DFT results

Q: What does TM give for a (010) slab of zirconium molybdenum germanide (ZrMoGe) (space group Pnma, #62) (3.5 Å film)?
A: The mean density of states in a window of roughly ±0.2 eV centred on E<sub>F</sub> is 0.681 states/eV per atom.

Q: What does MGGAC give for a (0001) slab of CrRu<sub>3</sub> intermetallic (space group P6<sub>3</sub>/mmc, #194) (8.4 Å film)?
A: The mean density of states in a window of roughly ±0.2 eV centred on E<sub>F</sub> is 1.061 states/eV per atom.

Task: estimate the DFT (PBEsol) result for BaAl<sub>2</sub>Sn<sub>2</sub> intermetallic (space group P4/nmm, #129) (remark: doubtful).
Answer: mean density of states in a window of roughly ±0.2 eV centred on E<sub>F</sub> 0.388 states/eV per atom

Task: estimate the DFT-LDA result for a (001) slab of V<sub>2</sub>Pt intermetallic (space group Fmmm, #69) (11.7 Å film).
Answer: mean density of states in a window of roughly ±0.2 eV centred on E<sub>F</sub> 1.458 states/eV per atom

Q: What does r²SCAN+rVV10 give for Ag<sub>2</sub>CuAl<sub>2</sub> intermetallic (space group R-3m, #166)?
A: The mean density of states in a window of roughly ±0.2 eV centred on E<sub>F</sub> is 0.279 states/eV per atom.

Task: estimate the r2SCAN meta-GGA result for a (10-10) film of Mg6MnGa2 (about 14 Å thick (on the ordered crystal's own axes), with In for the outermost Ga).
Answer: mean density of states in a window of roughly ±0.2 eV centred on E<sub>F</sub> 0.510 states/eV per atom, spin polarization near E<sub>F</sub> -24.99 % and maximum spin magnetic moment on a single atom 3.891 μ_B

Q: What does DFT (PBEsol) give for Ta<sub>2</sub>MoGa<sub>2</sub> intermetallic (space group P4/mbm, #127)?
A: The mean density of states in a window of roughly ±0.2 eV centred on E<sub>F</sub> is 0.288 states/eV per atom, the shear modulus (VRH average) is 100.9 GPa, the modulus of elasticity (Hill average) is 260.9 GPa, the elastic stiffness coefficient c<sub>11</sub> is 293.9 GPa, the elastic stiffness coefficient c<sub>12</sub> is 205.0 GPa and the elastic stiffness coefficient c<sub>13</sub> is 147.1 GPa.

Q: What does DFT (PBEsol) give for a (001) slab of V<sub>8</sub>Mo<sub>3</sub> intermetallic (space group C2/m, #12) (11.3 Å film)?
A: The mean density of states in a window of roughly ±0.2 eV centred on E<sub>F</sub> is 1.196 states/eV per atom.